DFT results

Compound & System & Functional & Remark & C_Q(⁶⁷Zn) [MHz] \\
\hline
amorphous Ga-Zn mixed oxide with a molar Ga-to-Zn ratio of 1:5 & Zn atom (bonded to 4 O at 1.88 to 2.10 Å) (the higher in coupling of 2 such), defect-free, quenched sample 5 & r2SCAN with semicore states & such values missed their lab check; a learned potential made the glass; the sign means little, as η is near 1 & 24.6 \\